When niobium replacing hafnium next to the nitrogen interstitial (Nb_Hf–Nᵢ) in monoclinic hafnium oxide in P2₁/c, no. 14 (lowest-energy configuration for each charge state) is calculated with DD-r2SCAN (remark: the pair may not be bound; not checked against measurements), the ε(3+/2+) − Ev is 2.08 eV, the pressure derivative of the (+3/+2) level position above the valence-band maximum is -5 meV/GPa and the ∂(E_CBM − ε(+3/+2))/∂P is 13 meV/GPa.